DFT results

Compound	Space group	System	Theory	Calculated band gap [eV]
YCo₂Ge₂(100) surface	P4/nmm	6.0 Å film	HSEsol	0.0
Ti₃Ir₂NiIn₂Al(010) surface	Amm2	19.0 Å film	HSE06 hybrid DFT	0.0
Rb₅Cl₄I	I4/mmm	-	HSE06 hybrid DFT	5.1
CaCu4Zn4	I4/m	(101) surface, 15.1 Å film	HSE06 hybrid DFT	0.0